CoF4Sr (Ama2) / r²SCAN+U / mean Bader effective charge Q_B of Sr: 1.76 e / mean Bader effective charge Q_B of Co: 1.53 e / mean Bader effective charge Q_B of F: -0.82 e
Na3Pa2Se6Tl (C2/m) / r²SCAN+rVV10 shifted to the HSE06 gap / refractive index extrapolated to infinite wavelength: 2.39 / ε_∞: 5.71 / index of refraction n for 589 nm light: 2.61 / birefringence in the long-wavelength limit: 0.226 / birefringence Δn at 589 nm: 0.441 / threshold energy for direct absorption of 1 per micrometer: 2.03 eV
C22H30N12NiO8 (P-1) / r²SCAN+rVV10 / cell volume per atom: 8.9 Å3/atom
Ga2MgNi2Y (P-3m1) / r2SCAN / yttrium electric field gradient (V_zz): -3.76 ×10²¹ V/m² / Y quadrupolar asymmetry parameter η_Q: 0.00 / magnesium electric field gradient (V_zz): 0.67 ×10²¹ V/m² / Mg quadrupolar asymmetry parameter η_Q: 0.00 / absolute value of the nuclear quadrupole coupling constant of magnesium: 3.22 MHz / highest nuclear quadrupole resonance frequency of magnesium: 0.965 MHz